[PBEsol on HSE06 geometries] monoclinic hafnium oxide in P21/c, niobium–silicon complex (NbHf–SiHf), charge -2, spin 1/2, about C1 symmetry, nucleus: Si with 3 O at 1.65 to 1.70 Å, part of the defect, 3.71 Å from the atom with the most spin (remark: may be spin-contaminated): spin density integrated over the atom's Voronoi cell = -0.523 electrons